Compound	Space group	System	Functional	Energy of formation [eV]
monoclinic Mg<sub>4</sub>Zn<sub>3</sub>O<sub>7</sub>	C2/m, no. 12	V<sub>Zn</sub><sup>×</sup> defect (site 2 of 2), relative to the pure elements, supercell of 56 atoms	DFT-PBE	3.91